Calculated properties

Within CCSD(T)//ωB97X-D3(BJ), the gas-phase dissociative electron attachment e⁻ + LaEtCl2 → LaCl2 + C2H5⁻ (remark: not checked against measurements) is found to have a thermodynamic threshold energy at 0 K of 2.96 eV. Within CCSD(T)//ωB97X-D3(BJ), the gas-phase ion-pair formation e⁻ + C2F3Cl → CFCl⁺ + CF2⁻ + e⁻ (parent molecule: chlorotrifluoroethylene) (remark: not checked against measurements) is found to have a thermodynamic threshold energy at 0 K of 13.47 eV. Within B2GP-PLYP-D3(BJ)//ωB97X-D3(BJ), the gas-phase dissociative ionization e⁻ + Ru(CO)3(CNMe) → Ru(CO)3 + CNMe⁺ + 2 e⁻ (CNMe: methyl isocyanide) (remark: not checked against measurements) is found to have a thermodynamic threshold energy at 0 K of 13.42 eV. Within B2GP-PLYP-D3(BJ)//ωB97X-D3(BJ), the gas-phase ion-pair formation e⁻ + WO2(NMe2)2 → WO(NMe2)2⁺ + O⁻ + e⁻ (remark: not checked against measurements) is found to have a thermodynamic threshold energy at 0 K of 12.20 eV. GaCl⁻ formation from gaseous GaCl(PH<sub>3</sub>) by electron-induced dipolar dissociation with loss of PH<sub>3</sub>⁺ was studied in r²SCAN-D4//ωB97X-D3(BJ) (remark: not checked against measurements), where its thermodynamic threshold energy at 0 K equals 9.51 eV. the gas-phase dissociative electron attachment e⁻ + RhCp → Rh + Cp⁻ was studied in PBE0-D3(BJ)//ωB97X-D3(BJ) (remark: not checked against measurements; a ground state's spin is unsure; an atom's spin-orbit lowering may be too small), where its thermodynamic threshold energy at 0 K equals 1.35 eV. the dipolar dissociation (DD) channel e⁻ + SnFCl → F⁻ + [SnCl]⁺ + e⁻ (gas phase) was studied in CCSD(T)//ωB97X-D3(BJ) (remark: not checked against measurements), where its thermodynamic threshold energy at 0 K equals 8.93 eV. CF<sub>3</sub>⁻ formation from gaseous CF<sub>3</sub>CH<sub>2</sub>CH<sub>3</sub> by electron-induced dipolar dissociation with loss of C<sub>2</sub>H<sub>5</sub>⁺ (parent molecule: 1,1,1-trifluoropropane) was studied in B2GP-PLYP-D3(BJ)//ωB97X-D3(BJ) (remark: not checked against measurements), where its thermodynamic threshold energy at 0 K equals 10.64 eV. e + MgCl(NCO) → NCO + MgCl+ + 2e (dissociative ionization, gas phase) was studied in PBE0-D3(BJ)//ωB97X-D3(BJ) (remark: not checked against measurements), where its thermodynamic threshold energy at 0 K equals 12.39 eV. the dissociative attachment process e + GeOBr<sub>2</sub> → O + GeBr<sub>2</sub>⁻ in the gas phase was studied in PBE0-D3(BJ)//ωB97X-D3(BJ) (remark: not checked against measurements), where its thermodynamic threshold energy at 0 K equals 1.61 eV. the gas-phase dissociative electron attachment e⁻ + IrMeCl2 → IrMeCl + Cl⁻ was studied in ωB97M-V//ωB97X-D3(BJ) (remark: not checked against measurements; a ground state's spin is unsure), where its thermodynamic threshold energy at 0 K equals -0.02 eV. the gas-phase dissociative electron attachment e⁻ + SiMeF → SiMe + F⁻ was studied in ωB97M-V//ωB97X-D3(BJ) (remark: not checked against measurements), where its thermodynamic threshold energy at 0 K equals 3.05 eV.